crystal & space group & system & experiment & theory & remark & result \\
\hline
IrCu8 & I4/mmm & +0.75% uniaxial strain along [110] & - & GGA-PBEsol & without LO-TO splitting & highest Γ-point phonon frequency 244 1/cm \\
tetragonal nickel cobalt sulfide NiCoS2 & P-4m2 & +1.5% uniaxial deformation along [100] & - & PBEsol+DMFT & - & largest long-lived d-shell local moment in the paramagnetic state 0.505 Bohr magnetons; largest instantaneous d-shell magnetic moment 1.616 Bohr magnetons; quasiparticle mass enhancement 1.529 \\
A-type Y2O3 & P-3m1 & P = 8 GPa & Y2O3 (cubic, Ia-3) at ambient pressure: static permittivity 15 & GGA-PBEsol & - & static k value 16.5 \\
rhombohedral yttrium platinum silicide Y2Pt3Si & R-3m & - & - & HSE12s & - & computed VBM–CBM gap 0.00 eV \\